First-principles data

With PBEsol, we obtain for U2CoC2 (#139) a density of 13.88 g/cm^3, a mean nearest-neighbour (NN) spacing of 2.018 angstrom, an a-axis lattice constant of 3.450 angstrom, a lattice parameter c of 11.23 angstrom and an average Co-site bond length (2 nearest neighbors) of 1.898 angstrom.
With r²SCAN, we obtain for InScGe2O7 (#5) a density of 4.921 g/cm^3, a mean nearest-neighbour (NN) spacing of 1.814 angstrom, an a-axis lattice constant of 6.662 angstrom, a unit-cell parameter b of 8.773 angstrom, a lattice parameter c of 4.936 angstrom and a lattice parameter β (conventional cell) of 102.7 deg.
With PBEsol, we obtain for Cs2LiBiCl6 (#225) a density of 3.995 g/cm^3, a mean nearest-neighbour (NN) spacing of 2.800 angstrom, an a-axis lattice constant of 10.49 angstrom and an average Bi-site bond length (6 nearest neighbors) of 2.690 angstrom.
With r²SCAN, we obtain for Fe4O5 (I4/m) a density of 4.918 g/cm^3, a mean nearest-neighbour (NN) spacing of 1.973 angstrom, an a-axis lattice constant of 7.556 angstrom, a lattice parameter c of 3.588 angstrom and an average Fe-site bond length (6 nearest neighbors) of 2.156 angstrom.
With r²SCAN, we obtain for ZnIn2O4 (#63) a density of 7.249 g/cm^3, a mean nearest-neighbour (NN) spacing of 2.134 angstrom, an a-axis lattice constant of 3.084 angstrom, a unit-cell parameter b of 10.30 angstrom, a lattice parameter c of 10.36 angstrom and an average In-site bond length (6 nearest neighbors) of 2.186 angstrom.
Calculations on VPbO2 (#166) with PBEsol yield a density of 8.473 g/cm^3, a mean nearest-neighbour (NN) spacing of 2.139 angstrom, an a-axis lattice constant of 3.086 angstrom, a lattice parameter c of 20.68 angstrom and an average Pb-site bond length (2 nearest neighbors) of 2.490 angstrom.
Calculations on Ba2IrC6 (#225) with r²SCAN yield a density of 7.277 g/cm^3, a mean nearest-neighbour (NN) spacing of 2.071 angstrom, an a-axis lattice constant of 7.894 angstrom and a mean first-shell distance ⟨R⟩ for the C site of 1.681 angstrom.
Calculations on Co7Ni (#225) with r²SCAN yield a density of 9.099 g/cm^3, a mean nearest-neighbour (NN) spacing of 2.477 angstrom, an a-axis lattice constant of 7.007 angstrom and an average Ni-site bond length (12 nearest neighbors) of 2.477 angstrom.
Calculations on NbCr5 (#65) with r²SCAN yield a density of 7.888 g/cm^3, a mean nearest-neighbour (NN) spacing of 2.435 angstrom, an a-axis lattice constant of 4.145 angstrom, a unit-cell parameter b of 12.30 angstrom, a lattice parameter c of 2.914 angstrom and an average Nb-site bond length (8 nearest neighbors) of 2.570 angstrom.
Calculations on Ca4Ir4Si3Ge (#146) with r²SCAN yield a density of 7.041 g/cm^3, a mean nearest-neighbour (NN) spacing of 2.554 angstrom, an a-axis lattice constant of 9.024 angstrom, a lattice parameter c of 10.90 angstrom and an average Ir-site bond length (3 nearest neighbors) of 2.307 angstrom.
With PBEsol, we obtain for LuLiSSe (#12) a density of 5.486 g/cm^3, a mean nearest-neighbour (NN) spacing of 2.545 angstrom, an a-axis lattice constant of 14.78 angstrom, a unit-cell parameter b of 3.861 angstrom, a lattice parameter c of 6.783 angstrom and a lattice parameter β (conventional cell) of 113.6 deg.
With r²SCAN, we obtain for FrCrF6 (#166) (AFM stacking of FM (10-10) layers) a density of 4.478 g/cm^3 and a mean nearest-neighbour (NN) spacing of 1.951 angstrom.